## tetragonal BeHgSi$_2$As$_4$ in I$\bar{4}$
HSE06 hybrid DFT results
magnetization M: 0.00 μB/atom